formula	space group	theory	remark	formation energy [eV atom⁻¹]
ZrIBr₂	Cmcm, No. 63	rev-vdW-DF2	-	-1.54
Ba3Fe2O8	R-3m	WC	doubtful: it includes the strain energy of another functional's geometry	-2.16
SnCu₂Sc₂	P4/mbm, No. 127	r²SCAN	-	-0.48
YGe	I4₁/amd, No. 141	GGA-PBEsol	-	-0.95